At the r2SCAN+U level, Ba3MnNbO7 (space group I4mm) shows an average volume per atom of 14.8 A^3/atom.
At the r2SCAN level, Sr2MnRuO6 (space group I4/mmm) shows an average volume per atom of 11.9 A^3/atom.